crystal; space group; method; compression modulus [GPa]
Ac₂Te₃S₂; Cmmm, orthorhombic; DFT (r2SCAN); 40
Rb₂Li₂Mg₃H₅F₅; Immm, orthorhombic; r2SCAN+rVV10; 52